{"formula": "Rh6In3BiS4", "sg": "P2/m", "xc": "HSE06", "volume per atom [A^3/atom]": 17.9}
{"formula": "PbS2", "sg": "I4/mcm", "xc": "HSE06", "calculated energy band gap [eV]": 0.45}
{"formula": "Ir2Si3", "sg": "P63/mmc", "xc": "r2SCAN", "volume per atom [A^3/atom]": 15.2}
{"formula": "MgFeRh2", "sg": "Fm-3m", "case": "(331)-oriented surface", "xc": "r2SCAN", "E_vac − EF [eV]": 4.09}
{"formula": "Cs2K7Sb3", "sg": "P-3m1", "xc": "HSE06", "calculated smallest direct band-gap energy Eg,dir [eV]": 1.65, "calculated electronic band gap Eg with SOC included [eV]": 1.48}
{"formula": "Ba2Y2Si2O9", "sg": "P21/c", "xc": "G0W0 from r²SCAN (with r²SCAN's spin-orbit coupling added)", "calculated minimum direct band gap (G0W0+SOC) [eV]": 7.03, "calculated direct QP gap minus fundamental QP gap (G_0W_0, SOC included) [eV]": 0.00}
{"formula": "Hf4Ni15Sn", "sg": "P4/mmm", "xc": "r2SCAN", "formation energy [eV/atom]": -0.41}
{"formula": "TaIO5", "sg": "Pm", "xc": "HSE06", "electron complexity factor (HSE06)": 1.1, "HSE06 conduction-band effective mass in the light-mass direction [m_e]": 0.49, "effective mass m* of electrons along the axis of largest mass from the HSE06 hybrid functional [m_e]": 1.78, "minimum vertical separation between the two lowest conduction bands near the CBM (HSE06) [eV]": 1.14, "assured electron complexity factor (HSE06)": 1.1, "assured HSE06 electron DOS effective mass [m_e]": 0.87}